| Compound | Space group | Theory | Formation energy from the elements [eV/atom] |
|---|---|---|---|
| HfTi3N4 | Cmmm | PBE | -1.9 |